Simulation summary

Within RPBE on r2SCAN geometries, silicon diffusion via vacancies in Mo₃Al (space group Pm3̄n, no. 223) (initial Si substitution on the Mo sublattice with an Mo vacancy, most stable pair places Si on an Al site, chemical-potential bounds set by the pure elements or zero vacancy formation energy, no other compounds considered) (remark: the same calculation in r2SCAN missed its lab check; an upper bound; diffusion in real samples may be far faster) is found to have an activation energy of diffusion with equilibrium vacancies, Mo-rich of 4.52 eV and an activation energy of diffusion with equilibrium vacancies, Al-rich of 4.21 eV.